RhNiSr (Imma) by r2SCAN -> net magnetization 0.17 μB/atom
CdPdLi<sub>4</sub>Ge<sub>2</sub> (P-4m2) by r2SCAN -> net magnetization 0.00 μB/atom
Mg<sub>4</sub>O<sub>3</sub>F<sub>2</sub> (P-3m1) by vdW-DF3-opt2 -> net magnetization 0.00 μB/atom
NiMnSr<sub>2</sub>Si<sub>2</sub> (P4/nmm) by r2SCAN -> net magnetization 0.00 μB/atom
Hf<sub>2</sub>GdO<sub>5</sub>F (Imm2) by r2SCAN -> net magnetization 0.00 μB/atom
Ru<sub>3</sub>MnSr<sub>2</sub>Ge<sub>4</sub> (C2) by PBE -> net magnetization 0.00 μB/atom
wurtzite AlSb (P6<sub>3</sub>mc) by PBE -> net magnetization 0.00 μB/atom
Be<sub>2</sub>BF<sub>7</sub> (Imm2) by r2SCAN -> net magnetization 0.00 μB/atom
Cd<sub>3</sub>SrK<sub>2</sub> (P6<sub>3</sub>/mmc) by PBE -> net magnetization 0.00 μB/atom
CrMnO<sub>4</sub> (P2/c) by r2SCANh -> net magnetization 0.00 μB/atom [experimental value: Mn0.5Cr0.5O2 (alloy, orthorhombically distorted rutile, CaCl2 type, Pnnm): saturation moment per atom = 0.107 μB]
CuY<sub>2</sub>LuS<sub>4</sub> (P4/mmm) by r2SCAN -> net magnetization 0.00 μB/atom
ZnSe by PBE -> net magnetization 0.00 μB/atom
ScGdBaO<sub>4</sub> (P4/nmm) by r2SCAN -> net magnetization 0.00 μB/atom
NaSb (P2<sub>1</sub>/c) by HSE06 -> net magnetization 0.00 μB/atom
GaPt<sub>2</sub>Sc (Cmcm) by r2SCAN -> net magnetization 0.00 μB/atom
Ga<sub>2</sub>SeS<sub>2</sub> (Cc) by HSEsol -> net magnetization 0.00 μB/atom